DFT results

DFT (LDA) predicts that Ca3Pd4Al4 (I-42m) has an average DOS within approximately ±0.4 eV of the Fermi level of 0.480 states/eV per atom.
r2SCAN-L gives Ca4PtBiO (I4mm) an average DOS within approximately ±0.4 eV of the Fermi level of 0.327 states/eV per atom.
optPBE-vdW gives TaNbW2Se8 (P3m1) an average DOS within approximately ±0.4 eV of the Fermi level of 0.385 states/eV per atom.
DFT (r2SCAN) predicts that LaCe2In2 (Imm2) has an average DOS within approximately ±0.4 eV of the Fermi level of 1.469 states/eV per atom, a DOS spin polarization near EF of 52.13 % and a largest atomic spin magnetic moment of 0.924 μ_B.
TPSS gives Ge_Al in Hf2RhAl3 (R-3m) (16.7% Ge substitution) an average DOS within approximately ±0.4 eV of the Fermi level of 0.745 states/eV per atom.
DFT (PBEsol) gives Hf_Zr (10-fold site) in Zr2CuSi4 (Cmcm) (12.5% Hf substitution) an average DOS within approximately ±0.4 eV of the Fermi level of 0.270 states/eV per atom.
DFT (LDA) gives RuCo2NiAl4 (P4/mmm) an average DOS within approximately ±0.4 eV of the Fermi level of 0.472 states/eV per atom and a largest atomic spin magnetic moment of 0.000 μ_B.
DFT (PBEsol) predicts that Cu substituting for Pd (12-fold site) in YPd5Si (P4/mmm) (1 in 20) has an average DOS within approximately ±0.4 eV of the Fermi level of 0.178 states/eV per atom.